Simulation summary

1. CoMn7 (Fm-3m): PBEsol (remark: not the ground state; doubtful) lowest zone-center optical phonon frequency (negative if imaginary) 87.74 cm^-1
2. Fe2YC2 (I4/mmm, #139): PBEsol lowest zone-center optical phonon frequency (negative if imaginary) 128.1 cm^-1
3. Ga3In2As5 (Imm2, #44): MACE-MPA-0 (machine-learned potential) lowest zone-center optical phonon frequency (negative if imaginary) 46.11 cm^-1
4. Bi2CdO6 (P-31m, #162): MACE-MPA-0 (machine-learned potential) lowest zone-center optical phonon frequency (negative if imaginary) 64.74 cm^-1
5. La4SbTe3 (Cmmm): PET-MAD-S 1.6 (machine-learned potential) lowest zone-center optical phonon frequency (negative if imaginary) 44.91 cm^-1
6. Co2Cu3Mo (P-6m2, #187): MACE-MPA-0 (machine-learned potential) lowest zone-center optical phonon frequency (negative if imaginary) 52.12 cm^-1
7. La2Ir3CuZn4 (P-4m2): PET-OMat-S (machine-learned potential) lowest zone-center optical phonon frequency (negative if imaginary) 39.78 cm^-1
8. V6Ga2C (I4/mmm): PET-MAD-S 1.6 (machine-learned potential) lowest zone-center optical phonon frequency (negative if imaginary) 108.6 cm^-1
9. IrSnF6 (R-3, #148): SevenNet-l3i5 (machine-learned potential) lowest zone-center optical phonon frequency (negative if imaginary) 71.72 cm^-1
10. BiCu2SbS2Cl4 (Amm2, #38): PET-MAD-S 1.6 (machine-learned potential) lowest zone-center optical phonon frequency (negative if imaginary) 38.71 cm^-1
11. ZrSiS (zirconium silicon sulfide) (P4/nmm, #129), (110) in-plane biaxial strain of -3%: PBEsol lowest zone-center optical phonon frequency (negative if imaginary) 136.2 cm^-1
12. Al3Cu2Co (P4/mmm, #123): SevenNet-0 (machine-learned potential) (remark: doubtful: it relaxed to a cell whose proportions differ from the given one's by over 8%) lowest zone-center optical phonon frequency (negative if imaginary) 74.20 cm^-1
13. PbCo2Mg (P4/mmm, #123): MACE-MPA-0 (machine-learned potential) lowest zone-center optical phonon frequency (negative if imaginary) 99.81 cm^-1
14. cubic perovskite barium zirconium oxide, (110) in-plane biaxial strain of -3%: r²SCAN lowest zone-center optical phonon frequency (negative if imaginary) 80.57 cm^-1, average high-frequency dielectric constant 4.501, static refractive index n(0) averaged over directions 2.122; vs expt.: unstrained BaZrO3 (Pm-3m): electronic permittivity 4
15. C7H10N2O2 (P-1, #2): rVV10 lowest zone-center optical phonon frequency (negative if imaginary) 54.31 cm^-1
16. Au3Ca4Sb (I4/mmm, #139): PBEsol lowest zone-center optical phonon frequency (negative if imaginary) 36.74 cm^-1
17. GaNiCr4S8 (F-43m, #216): PBEsol lowest zone-center optical phonon frequency (negative if imaginary) 88.05 cm^-1
18. Co3CuAg4 (P4/mmm): SevenNet-0 (machine-learned potential) lowest zone-center optical phonon frequency (negative if imaginary) 36.14 cm^-1
19. NiPdPtFe (P2/m, #10): MACE-MPA-0 (machine-learned potential) lowest zone-center optical phonon frequency (negative if imaginary) 69.42 cm^-1
20. Ti4CaBa3O10 (I4/mmm, #139): r²SCAN lowest zone-center optical phonon frequency (negative if imaginary) -100.1 cm^-1
21. LaTaP2 (R-3m): PBEsol lowest zone-center optical phonon frequency (negative if imaginary) 101.8 cm^-1
22. Ag2Mn3 (I4/mmm, #139): PBEsol (remark: doubtful) lowest zone-center optical phonon frequency (negative if imaginary) 79.36 cm^-1
23. Sn3Si3N8 (R3, #146): PET-OMat-S (machine-learned potential) lowest zone-center optical phonon frequency (negative if imaginary) 113.0 cm^-1
24. Pd2AuNiSn4 (P-3m1): PBEsol lowest zone-center optical phonon frequency (negative if imaginary) 61.12 cm^-1
25. Cu3RuCa2O6 (C2/m, #12): MACE-MPA-0 (machine-learned potential) lowest zone-center optical phonon frequency (negative if imaginary) 44.20 cm^-1
26. TaHf3C2N2 (R-3m, #166): PET-OMat-S (machine-learned potential) lowest zone-center optical phonon frequency (negative if imaginary) 88.02 cm^-1
27. Ir2CoMoV2Si3 (Amm2, #38): MACE-MPA-0 (machine-learned potential) lowest zone-center optical phonon frequency (negative if imaginary) 96.47 cm^-1
28. ZnIn2Se4 (P-42m): PET-OMat-S (machine-learned potential) lowest zone-center optical phonon frequency (negative if imaginary) 56.02 cm^-1
29. YLiPo2 (R-3m, #166): PET-MAD-S 1.6 (machine-learned potential) lowest zone-center optical phonon frequency (negative if imaginary) 67.45 cm^-1
30. In3AuPt2Gd3 (P-62m, #189): r²SCAN lowest zone-center optical phonon frequency (negative if imaginary) 66.32 cm^-1
31. BaHOI (P63mc): PBEsol lowest zone-center optical phonon frequency (negative if imaginary) 15.14 cm^-1, average high-frequency dielectric constant 3.549, static refractive index n(0) averaged over directions 1.884, Δn (ne − no) 0.021
32. PdFeAs (P4/nmm, #129): PET-OMat-S (machine-learned potential) lowest zone-center optical phonon frequency (negative if imaginary) 73.99 cm^-1